First-principles data

Formula & Symmetry & System & experiment & Method & Remark & Result \\
\hline
molybdenum mononitride & P6$_3$/mmc, hexagonal & - & - & PBE & - & average DOS within approximately ±0.2 eV of the Fermi level 0.398 states/eV per atom \\
antiperovskite Sc$_3$InB & Pm-3m, cubic & at 12 GPa & - & r2SCAN & - & average DOS within approximately ±0.2 eV of the Fermi level 0.916 states/eV per atom \\
BaYSiH & P-6m2 & - & - & PBE & doubtful & average DOS within approximately ±0.2 eV of the Fermi level 0.059 states/eV per atom \\
NiAg$_2$ & Immm, orthorhombic & on the lattice of NiCu2 & - & LDA & - & average DOS within approximately ±0.2 eV of the Fermi level 0.344 states/eV per atom; mean magnitude of the group velocity on the Fermi surface 7.725 10⁵ m/s \\
FeB4 & Pnnm & - & - & RPBE & - & average DOS within approximately ±0.2 eV of the Fermi level 0.346 states/eV per atom \\
rutile VO2 & P42/mnm & - & - & PBE & - & average DOS within approximately ±0.2 eV of the Fermi level 0.516 states/eV per atom; electron spin polarization in an energy window around E$_F$ 97.97 %; highest spin moment of any atom 1.034 μ_B \\
rocksalt titanium mononitride & Fm-3m, cubic & - & - & PBEsol & - & average DOS within approximately ±0.2 eV of the Fermi level 0.403 states/eV per atom; mean magnitude of the group velocity on the Fermi surface 7.320 10⁵ m/s \\
CoAuIn$_2$Al$_2$ & R-3m, rhombohedral & - & - & PBEsol & - & average DOS within approximately ±0.2 eV of the Fermi level 0.517 states/eV per atom \\
GeScGaS$_4$ & I-4m2, tetragonal & - & - & PBEsol & - & average DOS within approximately ±0.2 eV of the Fermi level 0.192 states/eV per atom \\
ReTe2 & - & sheet & - & PBEsol & - & average DOS within approximately ±0.2 eV of the Fermi level 0.699 states/eV per atom \\
iron(II) chloride & R-3m, rhombohedral & - & ordered moment = 4.4 μB (hexagonal, for Fe, neutron diffraction) & vdW-DF2 & - & average DOS within approximately ±0.2 eV of the Fermi level 1.109 states/eV per atom; mean magnitude of the group velocity on the Fermi surface 1.061 10⁵ m/s; electron spin polarization in an energy window around E$_F$ -100 %; highest spin moment of any atom 3.563 μ_B \\
LiZnB2 & P-6m2 & - & - & r2SCAN & - & average DOS within approximately ±0.2 eV of the Fermi level 0.139 states/eV per atom \\